DFT results

Cu2HgSiS3Se [Cm], (010) surface, 11.6 Å film by HSE12s+SOC (remark: doubtful: it includes the strain energy of another functional's geometry) → surface energy 0.42 J m-2
SiSe2 [P21/c], Te substituting for Se (site 3 of 4), 1 in 32 by r2SCAN+rVV10 (remark: doubtful: the cell isn't fully relaxed) → substitutional energy 0.72 eV
HfVS2Se2 [Cm], neutral Hf interstitial, 36-atom cell, from the pure elements by r2SCAN+D3(BJ) → energy of formation -4.03 eV
TiRu6Al5 [Cmmm], (010) surface, 12.7 Å film by HISS (remark: doubtful: it includes the strain energy of another functional's geometry) → surface energy 2.51 J m-2
orthorhombic Ca2RuIrSn4 [#38], Cu_Ir, 1 out of 4 by r2SCAN+rVV10 (remark: doubtful: it includes the strain energy of another functional's geometry) → substitutional energy 0.92 eV
tetragonal Pb4CdS3Se2(100) [#107], slab thickness = 4.2 Å by HSE06 → ionization potential 5.50 eV
CdSnAsSb [R3m], (11-20) surface, 4.4 Å film by r2SCAN → ionization potential 5.20 eV
rhombohedral TiW3(0001) [#166], slab thickness = 4.6 Å by HSE06 → workfunction 3.57 eV
monoclinic Ag3PTe2S2 [#7] by PET-OMat-S (machine-learned potential) → bulk elastic modulus 27 GPa
monoclinic TiVSn2S8 [#10], 2D form, number of layers: 2 by LDA (remark: doubtful: the cells may differ in a second way, such as a distortion that only some of them made, so their differences needn't come from the stated change) → workfunction 6.18 eV
Bi3O4Br [P4/mmm], Ge substituting for Bi (8-fold site), 1 in 12 by r2SCAN → total spin magnetic moment of the cell 1 μB, max. atomic spin moment m_s 0.372 μB
tetragonal HfNbAg(100) [#129], slab thickness = 5.1 Å by HSE06 → workfunction 3.63 eV
monoclinic Hf8Ni4AsP3 [#8] by optB88-vdW → calculated band gap E_g 0.00 eV
tetragonal Sc2ZrIn [#139] by HSE06 → calculated band gap E_g 0.00 eV
VHfTaO6 [P42nm], (100) surface, 9.5 Å film by r2SCAN → net magnetic moment μ 0.22 μB/atom
wolframite-type GaTaO4, Se_Ga, 1 out of 4 by BEEF-vdW → total spin magnetic moment of the cell 0.999 μB
Ag2Al [P21/m], (010) surface, 8.9 Å film by HSE06 → density of states within about 0.2 eV of the Fermi energy 0.253 states/eV per atom
orthorhombic Sr2Ca2S3O [#44] by HSE06 → volume 23.2 A^3/atom
hexagonal TaNi7 [#187], V_Ni^{0} (site 3 of 3), 24-atom supercell by HSE06 → density of states within about 0.4 eV of the Fermi energy 0.695 states/eV per atom
monoclinic Hg2Zn2S3Se [#6], V_S^{0} (site 1 of 3), 32-atom supercell by r2SCAN+SOC → calculated largest E_g near the Fermi energy 1.324 eV, calculated occupied-unoccupied gap 1.324 eV
rhombohedral LaPd2Ga(11-20) [#166], slab thickness = 6.6 Å by HSE06 → calculated band gap E_g 0.00 eV
CdZn4Te5 [Cm], (010) surface, 4.3 Å film by r2SCAN → CBM depth below vacuum 2.90 eV
rhombohedral BaZrP2 [#166], Li_i^{0}, 28-atom supercell by PBEsol (remark: doubtful: the average over energy may be far from the value at the Fermi level itself, and can even change the other way) → density of states within about 0.4 eV of the Fermi energy 0.219 states/eV per atom
RhPd7 [Fm-3m], neutral Pd vacancy (next to 12 Pd), 32-atom cell, Rh-rich by HSE06 (remark: doubtful: it includes the strain energy of another functional's geometry) → energy of formation 1.26 eV
KLuW2O8 [C2/c], neutral K interstitial, 24-atom cell by SOGGA → calculated largest E_g near the Fermi energy 2.941 eV, calculated occupied-unoccupied gap 0.000 eV
monoclinic Fr5Br2I3 [#12] by PBEsol → min. optical phonon freq. at Γ (imag. as negative) 22.02 1/cm
HfPd3Al2 [P-3m1], (10-10) surface, 7.7 Å film by PBEsol → workfunction 3.74 eV
PtAg [Pmmn], (010) surface, 7.1 Å film by LDA → density of states within about 0.2 eV of the Fermi energy 0.615 states/eV per atom
tetragonal LaAuAl6 [#123] by r2SCAN → density of states within about 0.4 eV of the Fermi energy 0.284 states/eV per atom
tetragonal La2Pd3InSn4 [#115], V_Pd^{0} (5-fold site), 30-atom supercell by HSE12s → density of states within about 0.4 eV of the Fermi energy 0.371 states/eV per atom
Tl2TaNbO2Br8 [P1] by r2SCAN+rVV10 → harmonic mean of the directional hole effective masses 0.579 m₀
hexagonal Co5Si3 [#193], V_Co^{0} (8-fold site), 32-atom supercell by HSE06 → density of states within about 0.4 eV of the Fermi energy 0.108 states/eV per atom, spin polarization near the Fermi level 84.87 %, total spin magnetic moment of the cell 21 μB, max. atomic spin moment m_s 1.490 μB